{"formula": "OH-functionalized amorphous SiO2 at 4.1 OH/nm²", "case": "etch step (*O)3Si(OH) + H2O(g) + NH3(g) → (*O)2Si(OH)2 + *OH + NH3(g) (H2O breaking the Si-O back bond, with NH3 as the proton's relay), surface Si with pre-reaction bonds to O of 1.59, 1.62, 1.64 and 1.65 Å, of which the 1.62 Å one breaks, lateral cell area 1.45 nm²", "xc": "RPBE//r2SCAN+rVV10", "remark": "r2SCAN+rVV10 missed its lab check on barriers; a better way to the gas may need less; one patch of a glass that a learned potential made; one site of one small amorphous model; the saddle covers only part of the step; the surface is metastable, as it has a lower form", "max(E_later − E_earlier) over all pairs of states on the reaction pathway, desorption included [eV]": 1.65}
{"formula": "Si(100)-(2×1):H with one H on each dimer atom", "case": "etch step (*Si)2(*SiH)SiH + F2(g) → (*Si)2(*SiH)SiF + HF(g) (F2 replacing H), 1.18 nm² surface cell", "xc": "ωB97M-V//r2SCAN+rVV10", "remark": "r2SCAN+rVV10 missed its lab check on barriers; a lower path may exist; no saddle was found", "largest cumulative energy rise from any state to a later one on the reaction and desorption pathway [eV]": 0.38}